First-principles data

- Al2Cu (space group I4/mcm, tetragonal), randomly distributed substitutional P on Al sites, 4% of Al sites, equivalent to 2.9 per 100 total lattice sites: PBEsol smallest nearest-neighbour separation between phosphorus atoms 3.29 Å, smallest separation between any phosphorus atom and its nearest copper neighbour 2.43 Å, smallest separation between any phosphorus atom and its nearest aluminum neighbour 2.49 Å, smallest nearest-neighbour separation between copper atoms 2.38 Å, smallest separation between any copper atom and its nearest aluminum neighbour 2.47 Å, smallest nearest-neighbour separation between aluminum atoms 2.66 Å